First-principles data

[DFT-LDA] Sn4S4Se3Te in No. 156: theoretical bandgap energy = 0.00 eV
[HSE] PtSe2, atomically thin sheet: theoretical bandgap energy = 1.92 eV
[HSE] InS, sheet, two layers, parallel, S over a hollow: theoretical bandgap energy = 2.22 eV
[HSE06@PBE] Au2NaKRb4O2 in No. 123, 2/2 superlattice: theoretical bandgap energy = 1.65 eV
[PBE0@PBE] Cd4SrBaAs4 in No. 164, 2/2 superlattice (remark: doubtful: differences from other cells or methods may come from unequal k-meshes, smearings or other settings): theoretical bandgap energy = 1.37 eV
[DFT-LDA] TiHfSe2TeS in No. 156, 1/1 superlattice: theoretical bandgap energy = 0.00 eV
[r²SCAN] Sn2Ge2SeSTe2 in No. 99, 1/1 superlattice: theoretical bandgap energy = 0.16 eV
[HSE06@PBE] Y2LuLaO6 in No. 156, 1/1 superlattice: theoretical bandgap energy = 5.92 eV